DFT results

formula & system & functional & remark & 2D stress along the armchair axis (positive if tensile) [N/m] & 2D stress along the zigzag axis (positive if tensile) [N/m] \\
\hline
an SnS-type monolayer of GeSe & at +2% strain along the armchair axis with the other axis held, relaxed from a polar start & PBEsol & not checked against measurements & 0.56 & 0.45 \\